Simulation summary

formula  symmetry  system  theory  remark  result
layered hexagonal (held flat) GaN with Gd on 16.7% of the cation sites  -  clamped to the wurtzite phase's (0001) plane at +1% biaxial strain, one quasi-random Ga40Gd8N48 cell  DFT-LDA  the same calculation in HSE06 missed its lab check; 4f levels left out  calculated electronic band gap (counting any defect levels) 1.7 eV
adsorbate-free Mo(110)  -  O atom (bonded to H, and to 3 Mo of the surface) of intact adsorbed OH, coverage 0.89 per nm²  RPBE ΔSCF on r2SCAN+rVV10 geometries  not checked against measurements  O 1s CLS relative to O coordinated to 2 H in an isolated H2O molecule, with the pre-adsorption surface work function added -3.10 eV
amorphous InGaZnO4 (cooled at 3 K/ps)  -  In atom (neighbours O at 2.00, 2.05 and 2.27 Å; H at 1.81 Å; nearest metal Zn at 3.25 Å; 1.81 Å from the defect) at an O vacancy holding two H (charge 0; as two H on metals; the missing O was bonded to 2 In and 1 Zn; nearest metals In at 2.0 Å, In at 2.1 Å, Zn at 2.2 Å, Ga at 2.9 Å and Zn at 3.3 Å)  r²SCAN  not checked against measurements; a learned potential made the glass; with the core hole its sign may differ  In 1s BE shift (initial state only) vs. mean In BE of the defect-free film 0.70 eV; In 1s binding energy shift in the initial-state approximation, relative to the same atom without the defect 0.76 eV
MoF3* dissociation to MoF2* and F* on the Mo/N termination of β-Mo2N(001)  -  -  r2SCAN+rVV10//rev-vdW-DF2  this method puts whole depositions too far uphill  surface reaction energy ΔE, each adsorbate in its own cell 0.06 eV
gaseous YCl2  -  name: yttrium dichloride  binary-encounter-Bethe (BEB) theory on Hartree-Fock orbitals with an ωB97M-V threshold  not checked against measurements; Hartree-Fock's electronic state may differ from DFT's  electron-impact TICS at 8 eV 0.421 Å²; electron-impact TICS at 10 eV 0.987 Å²; electron-impact TICS at 12 eV 1.42 Å²; electron-impact TICS at 15 eV 3.09 Å²; electron-impact TICS at 20 eV 5.85 Å²; electron-impact TICS at 30 eV 8.83 Å²
amorphous InGaZnO_x (In/Ga/Zn molar ratio 5/1/6)  -  O atom (bonded to 1 In and 3 Zn; 3.76 Å from the defect) at an O vacancy (charge 0; the missing O was bonded to 2 In and 2 Zn; nearest metals In at 1.6 Å, Zn at 1.8 Å, Zn at 2.1 Å, In at 2.3 Å and Ga at 3.7 Å)  LAK on r2SCAN geometries  such values missed their lab check; a learned potential made the glass; the sign means little, as η is near 1  C_Q (e²qQ/h) of ¹⁷O 1.80 MHz
AlRe2  I4/mmm  Al interstitial, Al-Re dumbbell on Re's site, oriented about ⟨01-1⟩  RPBE + dilute-defect thermodynamics with r2SCAN vibrations  not checked against measurements  log10 c_eq (per lattice site) at 400 °C, stoichiometric composition -50.3; log10 of the equilibrium defect site fraction (per lattice site) at 400 °C, 0.2 at.% Al excess -45.8; log10 of the equilibrium defect site fraction (per lattice site) at 400 °C, 0.2 at.% Re excess -54.9
polar orthorhombic ZrO2 whose cation sites are 6.25% Al and 6.25% Sc, with 3.12% of the O sites vacant to compensate  -  stress-free, one quasi-random Zr28Al2Sc2O62 cell  r²SCAN  the polar phase is strongly distorted; a more distorted form of the stress-free polar phase is lower; linear only in small fields  mean static relative permittivity at constant strain 32.1; static dielectric constant along the long a axis at fixed strain 20.8; b-axis static k value at fixed strain 28.8; static dielectric constant along the polar c axis at fixed strain 46.7
substitutional fluorine impurity (F_O) in an amorphous oxide of Ga and Zn in the atomic ratio 2:1  -  at an O site originally bonded to Ga at 1.89 Å, Ga at 1.93 Å, Ga at 1.96 Å  HISS  a learned potential made the glass; not checked against measurements; one site in one model; includes a lasting rearrangement of the glass  (+/-) CTL below the CBM 0.42 eV
freestanding (101)-oriented tetragonal Hf0.5Zr0.5O2 (P42/nmc) thin film with a thickness of 6 cation layers  -  indexed on a 3.6 × 3.6 × 5.2 Å cell, Hf and Zr in alternate planes, bare, doped with 1 Ge for Hf per 45 Å² cell, dopants in the middle layers  r2SCAN+rVV10  not checked against measurements  solution energy (rutile GeO2 consumed, monoclinic HfO2 formed) 0.154 eV per Ge; size of the change in the vacuum-level discontinuity caused by doping 0.03 eV
chromium–strontium neutral-atom pair in isolation  -  lowest electronic state found, relative to the separate atoms  scalar-relativistic PBE0  not checked against measurements  interatomic potential at 0.25 Å 9483.3 eV; interatomic potential at 0.3 Å 6271.4 eV; interatomic potential at 0.35 Å 4242.3 eV; interatomic potential at 0.4 Å 2909.8 eV; interatomic potential at 0.45 Å 2074.5 eV; interatomic potential at 0.5 Å 1527.1 eV
gaseous Ru(PMe3)  -  name: (trimethylphosphine)ruthenium  binary-encounter-Bethe (BEB) theory on Hartree-Fock orbitals with an ωB97M-V threshold  not checked against measurements; Hartree-Fock's electronic state may differ from DFT's  electron-impact TICS at 50 eV 17.2 Å²; electron-impact TICS at 70 eV 17.8 Å²; electron-impact TICS at 100 eV 17.1 Å²; electron-impact TICS at 200 eV 13.4 Å²; electron-impact TICS at 500 eV 7.79 Å²; electron-impact TICS at 1000 eV 4.72 Å²